formula	system	functional	remark	result
dissociation of adsorbed SiCl$_2$I$_2$ into adsorbed SiCl$_2$I and adsorbed I on the Si-terminated (021) surface of C49-TiSi$_2$ (indexed with a < c < b)	-	optB88-vdW//rev-vdW-DF2	the same calculation in rev-vdW-DF2 missed its lab check	activation energy from the adsorbed reactant 0.01 eV; E$_a$,app (from the gas-phase reactant) -0.68 eV
splitting of an adsorbed C$_2$H$_4$ molecule into 2 CH$_2$ adspecies on Rh(111)	-	rev-vdW-DF2	this method missed its lab check	activation energy from the adsorbed reactant 1.23 eV; E$_a$,app (from the gas-phase reactant) -0.03 eV
the reaction SiHBr2* → SiBr2* + H* on Si-terminated NbSi2(10-12)	-	r²SCAN+rVV10//rev-vdW-DF2	the same calculation in rev-vdW-DF2 missed its lab check	activation energy from the adsorbed reactant 0.20 eV
reaction Ru(C2H5)Cp(CO)2* → Ru(CH3CH)Cp(CO)2* + H* on Ru(0001) precovered with 3.1 C2H5 per nm²	surface cell area 1.59 nm²	optB88-vdW//rev-vdW-DF2	the same calculation in rev-vdW-DF2 missed its lab check on clean surfaces' barriers; the barrier may be too high, as the path starts above the reactants' lowest state	activation energy from the adsorbed reactant 0.69 eV; E$_a$,app (from the gas-phase reactant) -2.06 eV; transition-state energy relative to that on the clean surface, both referenced to the gas phase 0.23 eV
Ti(NH)I$_4$* dissociation to Ti(NH)I$_3$* + I* on the TiN(100) surface exposing both N and Ti	-	rev-vdW-DF2	this method missed its lab check; the barrier may be too low, as DFT didn't follow the whole path	activation energy from the adsorbed reactant 0.24 eV
the reaction HCOOH* → HCOO* + H* on Mo(111)	-	optB88-vdW//rev-vdW-DF2	the same calculation in rev-vdW-DF2 missed its lab check	activation energy from the adsorbed reactant 0.60 eV; E$_a$,app (from the gas-phase reactant) -1.17 eV
the reaction CH3CH* → CH3C* + H* on Cu(111)	-	r²SCAN+rVV10//rev-vdW-DF2	the same calculation in rev-vdW-DF2 missed its lab check	activation energy from the adsorbed reactant 0.74 eV
decomposition of adsorbed CH$_3$CH(CH$_3$)NC(CH$_3$)NC(CH$_2$)CH$_3$ to adsorbed CH$_3$CH(CH$_3$)NC(CH$_3$)N and adsorbed CH$_3$CCH$_2$ on Al-terminated θ-CuAl$_2$(001)	-	rev-vdW-DF2	this method missed its lab check	activation energy from the adsorbed reactant 0.97 eV
bond scission in SiF$_3$I* yielding SiF$_3$* + I* on hexagonal MoSi$_2$(10-11) terminated by Si atoms	-	optB88-vdW//rev-vdW-DF2	the same calculation in rev-vdW-DF2 missed its lab check	activation energy from the adsorbed reactant 0.42 eV; E$_a$,app (from the gas-phase reactant) -0.03 eV
Ir(CO)$_3$(ads) → Ir(CO)$_2$(ads) + CO(ads) on Ir(111)	-	RPBE//rev-vdW-DF2	-	activation energy from the adsorbed reactant 0.05 eV
the reaction AlF3* → AlF2* + F* on Al/Rh-terminated RhAl(110)	-	RPBE//rev-vdW-DF2	-	activation energy from the adsorbed reactant 0.62 eV; E$_a$,app (from the gas-phase reactant) -0.73 eV
CHCC* → CH* + C2* on Si-terminated NiSi$_2$(111)	-	RPBE//rev-vdW-DF2	the surface itself rearranges; a much lower path may exist	activation energy from the adsorbed reactant 2.04 eV
dissociation of MoO(HCl)(NH$_2$)Cl$_2$* into MoO(NH$_2$)Cl$_2$* and HCl* on Mo/N-terminated β-Mo$_2$N(001)	-	r²SCAN+rVV10//rev-vdW-DF2	the same calculation in rev-vdW-DF2 missed its lab check; the saddle is mainly another motion than the bond's breaking	activation energy from the adsorbed reactant 0.80 eV
decomposition of the HF adsorbate to F and H adatoms on aluminum-terminated Al$_3$Ta(110)	-	r²SCAN+rVV10//rev-vdW-DF2	the same calculation in rev-vdW-DF2 missed its lab check	activation energy from the adsorbed reactant 0.08 eV; E$_a$,app (from the gas-phase reactant) -0.23 eV
reaction Ti(N(CH3)2)2* → Ti(CH3NCH2)(N(CH3)2)* + H* on Al-terminated γ-TiAl(110)	-	rev-vdW-DF2	this method missed its lab check; the barrier may be too low, as DFT didn't follow the whole path	activation energy from the adsorbed reactant 0.52 eV